Calculated properties

Q: What does ωB97M-V/SMD//B3LYP-D4 give for the aqueous cleavage of the Si-O bond of SiF-O at a corner of the prism Si6O9, on the edge between its two triangles, whose other corners bear H (a cluster model of SiO2) by acid hydrolysis with H3O⁺ (associative pathway, 3 additional explicit waters, etchant concentration 1 mol/L) (remark: this method missed its lab check; a structure keeps a stray imaginary mode; probably too high, as the hydronium must stay beside the bond)?
A: The electronic energy of the fourth transition state relative to the separated reactants (Si-O breaks) is 31.9 kJ/mol.